Calculated properties

La3GaSn2 [Pnma] was studied in r²SCAN, where its atomic volume equals 31.1 Å^3/atom.
CrAl$_{5}$ [No. 167] was studied in r²SCAN, where its d$_{NN}$(Cr–Al) equals 2.70 Å and its Al–Al nearest-neighbor distance equals 2.71 Å.